Simulation summary

| Crystal | Case | Theory | Remark | Energy relative to the bulk rutile (P42/mnm) phase without strain [meV per cation] | Energy of the equally strained crystal that it was cut from relative to the bulk rutile (P42/mnm) phase without strain [meV per cation] |
|---|---|---|---|---|---|
| free-standing brookite TiO2 nanosheet with (001) faces and 6 cation layers | indexed on a 9.2 × 5.4 × 5.1 Å cell, at +2% biaxial strain, bare | one-shot HSE06 on r2SCAN+rVV10 orbitals and geometries | not checked against measurements; these methods wrongly put other TiO2 phases below rutile | 208.8 | -13.3 |